- Cl substituting for Si at the Σ5 (210)[001] symmetric tilt grain boundary in fluorite NiSi2, substituting on the most open Si site, one solute atom per 1.30 nm²: DFT-r2SCAN (remark: not checked against measurements) segregation energy E_seg (zero: solute substituting in bulk NiSi2, negative: bound) -1.53 eV